At the r²SCAN+rVV10 level, P4/ncc Sr3SiO5(101) on Fm-3m Cs2PtCl6(111) shows a separation work of 0.61 J/m², a shortest interatomic distance across the interface of 2.76 angstrom and an interface dipole barrier of -0.11 eV. At the r²SCAN+rVV10 level, orthorhombic ScAlN2(110)/bcc Mo(110) (remark: an idealized interface; this method failed its lab check) shows an inverse interfacial capacitance density at fixed ionic positions of -1.6 m²/F and a clamped-ion equivalent oxide thickness change ΔEOT of -0.6 angstrom. At the DFT-HSE06 level, Bi in place of Si at the interface of TiSi(111) on Si(001) (1.12×10¹⁴ per cm²) (remark: the reference site may not be converged; a lone dopant may differ; an idealized interface; the same calculation in r2SCAN failed its lab check) shows a bulk-to-interface segregation energy ΔE_seg (TiSi bulk reference) of -2.75 eV and a partitioning energy (bulk TiSi minus bulk Si) of 1.44 eV. According to r²SCAN+rVV10, hexagonal MnSb(10-10)/tetragonal SnO2(100) (remark: this method failed a lab check: work of separation) has a separation work of 0.94 J/m². According to HSE06 + SOC, Si0.5Ge0.5/Si0.78125Ge0.21875, coherently strained to (001)-oriented Si0.5Ge0.5 has a CBO (Si0.78125Ge0.21875 − Si0.5Ge0.5) of -0.259 eV, a VBO (Si0.5Ge0.5 − Si0.78125Ge0.21875) of 0.162 eV, a calculated Eg(Si0.5Ge0.5) of 0.968 eV and a calculated Eg(Si0.78125Ge0.21875) of 0.870 eV. At the r²SCAN+rVV10 level, the Nb-terminated aluminium diboride-type NbB2(0001)/Zn(0001) interface shows an ideal work of separation (W_sep) of 3.53 J/m², an effective work of adhesion min(W_sep, 2γ_metal) of 1.15 J/m², a Young–Dupré contact angle of 0 degrees and an equilibrium interface separation deq of 2.05 angstrom. At the r²SCAN+rVV10 level, monolayer PtTe2 stacked on monolayer PtS2 shows an E_bind of 14.77 meV/Å^2, an interface spacing of 3.545 angstrom and an interfacial dipole step ΔV of -0.197 eV. According to r²SCAN+rVV10 with HSE06 band edges, R-3m NaHF2(01-12) on F-43m AlP(110) has a VBO (NaHF2 − AlP) of -6.38 eV and a CBO (NaHF2 − AlP) of 0.76 eV. At the r²SCAN+rVV10 level, R-3 TiNb3O6(10-11) on I4/mcm Ba3SiO5(112) shows a separation work of 1.56 J/m², a shortest interatomic distance across the interface of 1.83 angstrom and an interface dipole barrier of 3.07 eV. According to r²SCAN+rVV10 with HSE06 band edges, an orthorhombic CaTiO3(100)/rhombohedral BiAlO3(11-20) stack has a VBO (CaTiO3 − BiAlO3) of -0.53 eV. According to DFT-r2SCAN, C in place of Si at the interface of Er3Si5(11-21) on Si(001) (1.69×10¹⁴ per cm²) (remark: another sort of site lies lower; a nearly equal site gives another shift; an idealized interface; this method failed its lab check) has an energy difference ΔE for Si-site substitution in bulk-like Si, measured from the main interface site of 0.53 eV, an energy change on moving the dopant from the main interface site to the Si lattice site in the seventh atomic layer on the Si side of 0.44 eV, a solute energy relative to the main interface site (Si site, third atomic layer on the Si side) of 0.11 eV, an E(Si site, 1st atomic layer of Si) − E(main interface site) of 0.17 eV, a total energy with the impurity replacing Si in the first atomic layer of Er3Si5 minus that with it at the main interface site of 0.00 eV and an interstitial site energy at the interface, referenced to the main interface site of -0.68 eV. At the r²SCAN+rVV10 with HSE06 band edges level, the ZrO2(110) (polar orthorhombic hafnia type)/K(110) interface shows an Ec − EF at the interface of 1.02 eV. At the r²SCAN+rVV10 level, orthorhombic SrZrO3(010)/cubic PbS(100) shows a separation work of 1.30 J/m², a shortest interatomic distance across the interface of 2.68 angstrom and an interface dipole barrier of -0.65 eV. According to r²SCAN+rVV10 with HSE06 band edges, WSi2N4 on BiI3 (remark: this method failed a lab check: barrier for holes) has a VBO (BiI3 − WSi2N4) of -1.124 eV. According to DFT-r2SCAN, a film of Co2B on GaN(0001) has an interfacial energy of 2.47 J/m². According to r²SCAN+rVV10, the β-YF3-type YF3(111)/Tl(0001) interface has an equilibrium interface separation deq of 2.28 angstrom.